DFT-LDA gives SnPd2Cu [Fm-3m, #225] a mean density of states in a window of roughly ±0.2 eV centred on E_F of 0.374 states/eV per atom and an average electron speed at the Fermi level of 9.306 10⁵ m/s.
r2SCAN meta-GGA gives Sc2InGaN4 [R3m, #160] a V/N of 11.2 Å³/atom.
DFT (PBEsol) predicts that K2PbHgCl6 [R3, #146] has an orientationally averaged electronic relative permittivity ε_r,∞ of 3.960 and a mean long-wavelength refractive index of 1.990.
DFT-LDA predicts that LaIrSiO [P4/nmm] has a V/N of 16.0 Å³/atom.
DFT (PBEsol) gives GaAlB2N4 [R3m, #160] (remark: without LO-TO splitting) a highest Γ-point phonon frequency of 1147 cm-1.
DFT (PBEsol) gives Ca2La4Sn2CN [I4/mmm, #139] a mean density of states in a window of roughly ±0.2 eV centred on E_F of 0.330 states/eV per atom.
DFT (PBEsol) predicts that KNaS [P4/nmm, #129] has an electron effective mass of 0.32 m_0.
PET-MAD-S 1.6 (machine-learned potential) predicts that ordered GaP0.2As0.8 [I-4m2, #119] (-1.6% (001) biaxial strain) has an energy relative to the unstrained structure of 3.987 meV/atom and a mean in-plane stress σ_∥ (positive = tensile) of -1.823 GPa.
PET-MAD-S 1.6 (machine-learned potential) predicts that Cu4Sn [I4/m, #87] (+0.8% (001) biaxial strain) has a V/N of 13.6 Å³/atom.
PET-MAD-S 1.6 (machine-learned potential) gives MgLaYAl [F-43m] a V/N of 27.2 Å³/atom.
DFT (PBEsol) gives Rb4CdP2 [R-3m, #166] a single-crystal elastic constant C13 of 7.48 GPa, a single-crystal elastic constant C33 of 36.77 GPa, a single-crystal elastic constant C44 of 5.05 GPa, a ν_H of 0.296, a polycrystalline longitudinal sound velocity of 2.851 km/s and a transverse wave speed c_T in a polycrystalline solid of 1.534 km/s.
r2SCAN meta-GGA predicts that Mg2ZnCdPt2O8 [Imm2, #44] (uniaxial strain ∥ [010]: -0.5%) has a V/N of 11.6 Å³/atom.
DFT (PBEsol) predicts that Pt7Ni2 [P-31m, #162] (+0.8% (11-20) biaxial strain) has a mean density of states in a window of roughly ±0.2 eV centred on E_F of 1.594 states/eV per atom, a DOS spin polarization near E_F of -41.18 %, a largest local spin magnetic moment μ_spin of 0.886 μB, an energy relative to the unstrained structure of 2.234 meV/atom and a mean in-plane stress σ_∥ (positive = tensile) of 3.134 GPa.
DFT (PBEsol) predicts that HfTiGe2O8 [I-4] (on the lattice of HfZrGe2O8) has a calculated energy band gap of 2.57 eV.
DFT (PBEsol) gives wurtzite CdTe (at p = 2 GPa) (remark: doubtful: two programs disagree under PBEsol) a c-axis κ_lat at 300 K of 4.074 W/(m·K). When CdTe (F-43m) at ambient pressure is measured, the thermal conductivity is 6.3 W/(m K).
DD-r2SCANH+SOC predicts that CsScS2 [C2/c, #15] has a calculated direct band gap of 4.988 eV.